Al$_{3}$As$_{3}$GaSb in Ima2 was studied in LAK, where its average electron effective mass equals 0.16 m_e. CdS$_{6}$Zn$_{5}$ in P3m1 (+1% biaxial strain in the (0001) plane) was studied in PBE, where its average electron effective mass equals 0.16 m_e. LiSbO3 in R-3 was studied in PBE, where its average electron effective mass equals 0.44 m_e. Within PBE, CaN$_{8}$Si$_{6}$ in Imm2 is found to have an average electron effective mass of 1.46 m_e. OsSbSe in P2$_{1}$/c (+0.8% biaxial strain in the (001) plane) was studied in PBEsol, where its average electron effective mass equals 0.60 m_e. Within PBEsol, O$_{6}$Pb$_{2}$SnTi in Amm2 is found to have an average electron effective mass of 0.35 m_e. Within rev-vdW-DF2, MoO$_{6}$W in P2$_{1}$/m (+1% biaxial strain in the (001) plane) is found to have an average electron effective mass of 0.60 m_e. Within r2SCAN+D3(BJ)-ATM, TaNbS5 in P1 is found to have an average electron effective mass of 0.64 m_e.